{"compound": "B2 TiRu", "space_group": "Pm-3m", "system": "-1.5% uniaxial strain along [111]", "method": "PBEsol", "density of states within about 0.2 eV of the Fermi level [states/eV per atom]": 0.252, "mean Fermi velocity [10⁵ m/s]": 7.370, "energy relative to the unstrained cell [meV/atom]": 2.468, "uniaxial stress, positive in tension [GPa]": -3.802}
{"compound": "MoCu2", "space_group": "Fd-3m", "method": "MS2", "density of states within about 0.2 eV of the Fermi level [states/eV per atom]": 0.860}
{"compound": "CuZn2Ga", "space_group": "P4/mmm", "method": "PBEsol", "density of states within about 0.2 eV of the Fermi level [states/eV per atom]": 0.294, "elastic constant C11 [GPa]": 94.91, "elastic constant C12 [GPa]": 103.0, "elastic constant C13 [GPa]": 68.78, "elastic constant C33 [GPa]": 245.4, "elastic constant C44 [GPa]": 60.34}
{"compound": "Ga2PSb", "space_group": "R3m", "system": "+1.2% uniaxial strain along [0001]", "method": "r²SCAN+SOC", "density of states within about 0.2 eV of the Fermi level [states/eV per atom]": 0.017}
{"compound": "EuC2", "space_group": "I4/mmm", "system": "+3% biaxial strain in the (001) plane", "method": "PBEsol+U+SOC", "remark": "doubtful: the result may owe much to the strain of another method's geometry", "density of states within about 0.2 eV of the Fermi level [states/eV per atom]": 0.592, "largest spin moment on one atom [μB]": 6.567}
{"compound": "intermetallic TaV4Mo3", "space_group": "No. 123", "method": "r2SCAN", "density of states within about 0.2 eV of the Fermi level [states/eV per atom]": 1.053}
{"compound": "intermetallic TaTiWMo", "space_group": "No. 216", "method": "HSE06", "density of states within about 0.2 eV of the Fermi level [states/eV per atom]": 1.019, "mean Fermi velocity [10⁵ m/s]": 6.055}
{"compound": "hexagonal diamond Sn", "space_group": "No. 194", "method": "LDA", "density of states within about 0.2 eV of the Fermi level [states/eV per atom]": 0.065}